Simulation summary

DFT-r2SCAN predicts that rhombohedral Sr3ZnPtO6 in No. 167 has a thermal expansion coefficient along the a axis at room temperature of 14.4 ×10⁻⁶ K⁻¹, a b-axis CTE at room temperature of 14.4 ×10⁻⁶ K⁻¹ and an α_c(300 K) of 12.0 ×10⁻⁶ K⁻¹.

r2SCAN with HSE06 band edges gives Mg on Ca's site in Ca3N2 in R-3c (in the growth that favours it most) a formation energy at the VBM for charge state 0 of 0.66 eV.

r2SCAN + SOC gives FePd4Cu5 in P4/mmm a m_orb(Fe) for M ∥ c of 0.067 μ_B and a local orbital moment on Fe for spin quantisation along the a axis of 0.054 μ_B.

DFT-r2SCAN predicts that the 193Ir Mössbauer spectrum of orthorhombic Fe14IrGa in No. 65 has an iridium quadrupole splitting Δ of 2.35 mm/s, a V_zz at the Ir nucleus of 15.1 ×10²¹ V/m² and an Ir-site field-gradient asymmetry parameter of 0.25.